{"compound": "BaSiN2 (010) surface", "space_group": "Cmce", "system": "outermost layer Ba, subsurface 2 N", "method": "DFT-r2SCAN", "remark": "The ionisation energy lies outside the usual range, so it may be wrong", "tensile surface stress averaged over directions [N/m]": 1.0}
{"compound": "La2NiIrO6", "space_group": "P21/c", "system": "(010) surface, ending in 2 O over La", "method": "DFT-r2SCAN", "tensile surface stress averaged over directions [N/m]": 0.8}
{"compound": "Hg3CdS4 (001) surface", "space_group": "I-42m", "system": "outermost layer half a plane of Hg, subsurface 2 S", "method": "r²SCAN+rVV10", "tensile surface stress averaged over directions [N/m]": 0.2}
{"compound": "Pb2NbO2(SeO3)2Cl (100) surface", "space_group": "P21", "system": "outermost layer O, subsurface Se", "method": "DFT-r2SCAN", "tensile surface stress averaged over directions [N/m]": 0.4}
{"compound": "SrCrF4 (100) surface", "space_group": "I4/mcm", "system": "outermost layer 2 F, subsurface SrCr", "method": "r²SCAN+U", "tensile surface stress averaged over directions [N/m]": 0.2}
{"compound": "VCoSi (101) surface", "space_group": "Pnma", "system": "outermost layer VSi, subsurface V", "method": "DFT-r2SCAN", "tensile surface stress averaged over directions [N/m]": 0.0}
{"compound": "Heusler ScCu2Ga (100) surface", "space_group": "Fm-3m", "system": "outermost layer half a plane of Cu, subsurface ScGa", "method": "DFT-r2SCAN", "tensile surface stress averaged over directions [N/m]": 1.4}
{"compound": "Ti3SiC", "space_group": "Cmcm", "system": "(130) surface, ending in Si over Ti", "method": "DFT-r2SCAN", "tensile surface stress averaged over directions [N/m]": 2.2}
{"compound": "Ir3Si4 (001) surface", "space_group": "Pnma", "system": "outermost layer Si, subsurface Ir (out of IrSi), half a plane of Ir, Si, Si, Si (out of IrSi), Ir and Si", "method": "DFT-r2SCAN", "tensile surface stress averaged over directions [N/m]": 0.4}
{"compound": "CaPtSb (100) surface", "space_group": "Pnma", "system": "outermost layer Ca, subsurface PtSb", "method": "DFT-r2SCAN", "tensile surface stress averaged over directions [N/m]": 1.1}
{"compound": "ZrGe2", "space_group": "Cmcm", "system": "(010) surface, ending in Ge over Zr", "method": "DFT-r2SCAN", "tensile surface stress averaged over directions [N/m]": 1.0}
{"compound": "Ag2FeSnSe4 (100) surface", "space_group": "Pmn21", "system": "outermost layer half a plane of Ag2Se2, subsurface FeSnSe2", "method": "r²SCAN+rVV10", "tensile surface stress averaged over directions [N/m]": 0.7}
{"compound": "Mo6SbS8 (01-12) surface", "space_group": "R-3", "system": "outermost layer S, subsurface half a plane of S and Mo", "method": "DFT-r2SCAN", "tensile surface stress averaged over directions [N/m]": -0.2}
{"compound": "Bi2AsTe (0001) surface", "space_group": "R-3m", "system": "outermost layer half a plane of Te, subsurface Bi", "method": "r²SCAN+rVV10", "tensile surface stress averaged over directions [N/m]": 1.1}
{"compound": "Li3Ba2TaN4 (10-1) surface", "space_group": "C2/c", "system": "outermost layer Ba, subsurface N", "method": "DFT-r2SCAN", "tensile surface stress averaged over directions [N/m]": 2.0}
{"compound": "SnO (110) surface", "space_group": "Cmce", "system": "outermost layer O, subsurface Sn, pattern: 1 of 2 that end so", "method": "r²SCAN+rVV10", "tensile surface stress averaged over directions [N/m]": -0.1}
{"compound": "CuAl2-type FeGe2 (100) surface", "system": "outermost layer Ge, subsurface Fe", "method": "DFT-r2SCAN", "tensile surface stress averaged over directions [N/m]": 0.0}
{"compound": "SrCo(AsO4)(OH)", "space_group": "P212121", "system": "(110) facet, outermost layer O, subsurface O, Sr and AsO2", "method": "r²SCAN+U", "tensile surface stress averaged over directions [N/m]": 0.5}
{"compound": "Ba5Si2N6 (021) surface", "space_group": "P212121", "system": "outermost layer 2 Ba, subsurface Ba, N, N and 2 Ba", "method": "DFT-r2SCAN", "tensile surface stress averaged over directions [N/m]": 1.2}
{"compound": "NbSbF10", "space_group": "P-1", "system": "(001) surface, ending in F over F", "method": "r²SCAN+rVV10", "tensile surface stress averaged over directions [N/m]": 0.1}
{"compound": "RuRhGa2", "space_group": "Fm-3m", "system": "(110) surface, ending in RuRhGa2 over RuRhGa2", "method": "DFT-r2SCAN", "tensile surface stress averaged over directions [N/m]": 3.3}
{"compound": "cubic CaTiO3", "space_group": "Pm-3m", "system": "(210) surface, ending in half a plane of CaO over TiO2", "method": "DFT-r2SCAN", "tensile surface stress averaged over directions [N/m]": 1.4}
{"compound": "ScPtAl (100) surface", "space_group": "Pnma", "system": "outermost layer Sc, subsurface Al", "method": "DFT-r2SCAN", "tensile surface stress averaged over directions [N/m]": 1.1}
{"compound": "IrF3 (10-11) surface", "space_group": "R-3c", "system": "outermost layer half a plane of Ir, subsurface F", "method": "DFT-r2SCAN", "tensile surface stress averaged over directions [N/m]": 0.4}